formula & space group & system & theory & remark & result & measured \\
\hline
C6H4N2O7U & C2, No. 5 & - & r²SCAN+rVV10 & - & volume 13 Å³/atom & - \\
SrMn3Cr4O12 & Im-3, No. 204 & - & r²SCAN+U & - & site moments (Mn) 3.42 μB; site moments (Cr) 2.30 μB & - \\
BaPd3S4 & Pm-3n, No. 223 & - & r2SCAN & - & field gradient Vzz (Ba) 0.00 ×10²¹ V/m²; field gradient Vzz (S) -19.3 ×10²¹ V/m²; field gradient's asymmetry (S) 0.00; quadrupole coupling size (S) 32.4 MHz; highest NQR line (S) 16.2 MHz & - \\
Y3Ni11Ge4 & P63/mmc & - & r2SCAN & - & mean Bader basin volume (Y) 13.8 Å³; mean Bader basin volume (Ni) 13.2 Å³; mean Bader basin volume (Ge) 16.1 Å³ & - \\
hexagonal Laves phase CaMg2 & - & - & r2SCAN & metallic, and in good metals electrons carry most of the heat & electronic thermal conductivity by Wiedemann Franz at 300 K 59 W/(m K); bulk over shear modulus 1.41; longitudinal sound speed 5.98 km/s; transverse sound speed 3.61 km/s; mean sound speed 3.99 km/s; Debye temperature 390 K; minimum lattice thermal conductivity 0.79 W/(m K) & Debye temperature 426 K (from elastic constants) \\
V2Rh3Ir3 & Amm2, No. 38 & - & r2SCAN & - & states at Fermi level with spin-orbit coupling 0.46 per eV per atom; cohesive energy with spin-orbit coupling 6.02 eV/atom & - \\
Gd2Cu(SeO3)4 & P2_1/c, No. 14 & 155Gd Mössbauer effect & r2SCAN & - & isomer shift against a source in SmPd3 (Gd) 0.62 mm/s; quadrupole coupling (Gd) 6.06 mm/s; field gradient Vzz (Gd) 13.8 ×10²¹ V/m²; field gradient's asymmetry (Gd) 0.39 & - \\
C10H14CuN2O6Se & P-1, No. 2 & - & r²SCAN+rVV10 shifted to the HSE06 gap & - & onset of direct absorption at 1 per μm 3.46 eV; computed onset above band gap 0.01 eV; onset of direct absorption at 10 per μm 4.64 eV; direct absorption at 589 nm 0.00 per μm; efficiency of an ideal solar cell 0.5 μm thick by direct absorption 0.4 % & - \\